Simulation summary

## h-boron nitride [P6_3/mmc], +1.2% isotropic strain within the (0001) plane
rev-vdW-DF2 results
calculated band gap E_g: 3.39 eV
experiment: unstrained BN (hexagonal, P63/mmc): band gap 6.0 eV

## tin(IV) oxide [Fddd]
HSE06@PBE results
calculated band gap E_g: 3.74 eV
experiment: SnO2 (rutile, P42/mnm): band gap 3.5 eV

## iron trichloride, two-dimensional crystal
r²SCAN results
calculated band gap E_g: 1.49 eV

## ZrHfCaSrO6 [F-43m], at 3 gigapascals
HSE06@PBE results
calculated band gap E_g: 5.42 eV